| formula | space group | case | functional | remark | result |
|---|---|---|---|---|---|
| amorphous mixed oxide of indium, gallium and zinc in the atomic proportions 1:1:2 | - | O atom (bonded to 1 In, 1 Ga and 1 Zn; 3.85 Å from the defect) at interstitial H (charge -1; as a hydroxyl; nearest metals Ga at 2.3 Å, Zn at 2.4 Å, In at 3.0 Å, Ga at 3.1 Å and In at 3.1 Å) | HSE06 on r2SCAN geometries | such values missed their lab check; a learned potential made the glass; it may ionize in a larger cell; metals trap two of the electrons, and in HSE06 such forms are almost never as stable as charge +1 | ¹⁷O quadrupolar coupling constant C_Q 4.05 MHz |
| missing O atom near the interface of an Al2SiO5 film on GaN(0001) | - | Ga-face (0001) GaN/a-Al2SiO5 interface 1, site 2.6 Å into the Al2SiO5, bonded to 2 Si, E_F = E_VBM of GaN, μ from O2 molecules | r2SCAN | one site in one model; includes a wider rearrangement of the stack; not converged with the cell's size; a lower structure may be missing; not checked against measurements | defect formation energy E_f for q = +2 2.07 eV |
| amorphous Ga-Zn oxide (Ga:Zn = 5:1) | - | Zn atom (bonded to 4 O; 3.31 Å from the defect) at interstitial H (charge +1; as a hydroxyl; nearest metals Ga at 2.4 Å, Ga at 2.5 Å, Ga at 2.9 Å, Ga at 3.1 Å and Zn at 3.3 Å) | LAK on r2SCAN geometries | such values missed their lab check; a learned potential made the glass | ⁶⁷Zn quadrupole coupling C_Q (eQV_zz/h) -24.8 MHz |
| wurtzite gallium mononitride | - | substitutional boron impurity at the gallium site paired with a substitutional iron impurity at the gallium site, charge -1, spin 2, about C1 symmetry, nucleus: Ga with 4 N at 1.90 to 2.01 Å, 3.09 Å from the atom with the most spin | HSE06 | - | e²qQ/h for ⁶⁹Ga -17.3 MHz; asymmetry of the EFG tensor 0.29; net unpaired spin inside the atomic Voronoi polyhedron 0.007 electrons; s-projected spin magnetization within the atom's PAW sphere 0.001 electrons; local p-channel spin population (PAW-sphere projection) 0.002 electrons; d-orbital spin population in the atom's PAW sphere 0.003 electrons |
| Rh(MeCp)(chd) adsorbed on Rh(100) | - | chd: 1,3-cyclohexadiene | r2SCAN+rVV10//rev-vdW-DF2 | the same calculation in rev-vdW-DF2 missed its lab check on binding energies; an adsorbed state has a lower form, perhaps behind a barrier | G_ads (harmonic), 10 Pa, 200 °C -0.91 eV; G_ads (harmonic), 10 Pa, 300 °C -0.64 eV; G_ads (harmonic), 10 Pa, 400 °C -0.37 eV |
| CH3CH(CH3)OH* decomposition to CH3CH(CH3)O* and H* on the (110) face of molybdenum carrying 2.3 acetylacetonate groups per square nanometer | - | 1.75 nm² cell, acac: acetylacetonate | harmonic transition-state theory on optB88-vdW//rev-vdW-DF2 | the same calculation in rev-vdW-DF2 missed its lab check on clean surfaces' barriers; the layer has a lower arrangement that the search missed; any barrier to entering the layer is left out; may be too fast, as any rise to the separated fragments isn't counted | log10(reaction probability per collision from the gas) at 300 °C, site blocking by the layer ignored -0.1 |
| cleavage of the SiF2-Si back bond (the Si-Si bond) by aqueous F⁻ and NH4⁺ on an edge of a ten-atom Si cluster capped with H, representing a Si(100) face | - | 3 additional explicit water molecules, 1 M preassociated etchant, associative pathway | LC-ωPBE-D3(BJ)/SMD//B3LYP-D4 | this method missed its lab check | activation free energy at 25 °C (largest rise from the reactants or any earlier minimum) 71.9 kJ/mol; log10 of the per-bond transition state theory rate in s⁻¹ at 25 °C with 1 M preformed etchant complex 0.2 |
| amorphous In-Ga-Zn oxide (In:Ga:Zn = 1:4:1) | - | 12 In atoms, defect-free, quenched sample 6 | r2SCAN | not checked against measurements; a learned potential made the glass | standard deviation of the initial-state In 1s core-level shift across atoms 0.31 eV; most negative In 1s core-level binding-energy shift from the average (initial-state approximation) -0.53 eV; highest initial-state In 1s core-level shift (CLS) with respect to the atoms' mean binding energy 0.59 eV |
| breaking of the Ga-O bond by H3PO4(aq) in gallium silicate modeled as the cluster Ga(OH)2(H2O)-OSi(OH)3 | - | extra explicit waters: 3, etchant: 1 M, path: new group binds to the metal first | PBE0-D3(BJ)/SMD//B3LYP-D4 | this method missed its lab check; includes the metal's uptake of water; the metal may hold too few waters; forms with a further bridge, which can be much lower, were left out | G(reactant complex) − G(separated reactants) at 25 °C -25.4 kJ/mol; G(first intermediate) − G(separated reactants) at 25 °C (intermediate with the bond intact and a new non-water group on the metal) -3.0 kJ/mol; G_rel of the 2nd TS (H transfer, 25 °C, reference: reactants at infinite separation) -4.5 kJ/mol; ΔG(IM2) relative to isolated reactants (bond unbroken, new metal-bound group other than H₂O, T = 25 °C) -33.9 kJ/mol; ΔG of INT3 vs. separated reactants (bond intact, new ligand other than H2O on the metal, 25 °C) -21.3 kJ/mol; ΔG(TS4) vs. separated reactants (Ga–O cleavage, 25 °C) -15.9 kJ/mol |
| reaction O2* → 2 O* on Ir(111) precovered with 2.5 Me-amd per nm² | - | 1.61 nm² cell, Me-amd: N,N'-dimethylacetamidinate | harmonic transition-state theory on r2SCAN+rVV10//rev-vdW-DF2 | the same calculation in rev-vdW-DF2 missed its lab check on clean surfaces' barriers | log10 of the reverse rate constant in s⁻¹ at 300 °C, per site at unit coverages -8.2 |
| the aqueous oxidation of the Si-H bond of Si(OH)3-H by H2O2 with HF | - | 3 further explicit waters, etchant at 1 mol/L, its parts already together, an alternative to the lowest path found, multistep oxidation | ωB97M-V/SMD//B3LYP-D4 | this method missed its lab check; a structure keeps a stray imaginary mode; probably too high, as this functional overestimates saddles with a long O-O bond | activation free energy at 25 °C (largest rise from the reactants or any earlier minimum) 120.9 kJ/mol |
| β-Ga2O3 | C2/m | Cd on Ga's site, charge +1, spin 1, on the Ga site with 6 O at a mean 2.00 Å, about Cs symmetry, nucleus: Ga with 6 O at 1.93 to 2.04 Å, 2.01 Å from the atom with the most spin, mean of 2 alike | DD-PBE0 on HSE06 geometries | the isotropic part lacks core polarization | ⁶⁹Ga isotropic hyperfine coupling -26.8 MHz; b(⁶⁹Ga) (axial hf term, A∥ = a + 2b) 0.17 MHz |
| amorphous oxide of In and Zn in the atomic ratio 1:5 | - | Zn atom (neighbours O at 2.00, 2.02 and 2.08 Å; H at 1.67 Å; nearest metal Zn at 2.58 Å; 1.67 Å from the defect) at an O vacancy holding one H (charge -1; as H on metal; the missing O was bonded to 4 Zn; nearest metals Zn at 1.7 Å, Zn at 1.8 Å, Zn at 1.9 Å, Zn at 2.1 Å and Zn at 3.2 Å) | r2SCAN | such values missed their lab check; a learned potential made the glass; it may ionize in a larger cell; metals trap two of the electrons, and in HSE06 such forms are almost never as stable as charge +1 | ⁶⁷Zn quadrupole coupling C_Q (eQV_zz/h) -9.3 MHz; asymmetry η_Q of the quadrupole coupling tensor 0.40 |
| the reaction Si2H6* + Cl* → SiH3SiH2* + HCl* on Si-terminated TaSi2(10-12) precovered with 9.2 Cl per nm² | - | 1.53 nm² cell | rev-vdW-DF2 | this method missed its lab check on clean surfaces' barriers; the layer has a lower arrangement that the search missed; the barrier may be too high, as the path starts above the reactants' lowest state; the surface itself rearranges; may include a further rebuilding of the surface; the layer is metastable; the clean surface was searched harder than the layer; it binds differently on the clean surface | E_TS(covered) − E_TS(clean), both relative to the gas phase 2.94 eV |
| Mo3Al intermetallic | Pm-3n | structure type Cr3Si, tensile axis ∥ [111], other σ_ij = 0 | r2SCAN | this method missed its lab check | ideal tensile strength σ_ideal at the first Cauchy stress maximum 34.0 GPa; normalised ideal strength σ_id/E 0.117 |
| aqueous cleavage of the Si-C bond of Si(OH)2-CH2 in the ring Si(OH)2CH2(SiH2CH2) (a cluster model of SiC or SiCO) by HF2⁻ | - | explicit solvation by 3 further H2O, 1 mol dm⁻³ etchant, by an associative mechanism | LC-ωPBE-D3(BJ)/SMD//B3LYP-D4 | this method missed its lab check | activation free energy at 25 °C (largest rise from the reactants or any earlier minimum) 90.1 kJ/mol; log10 of the Eyring rate constant per bond (s⁻¹) at 25 °C and 1 M etchant -3.0 |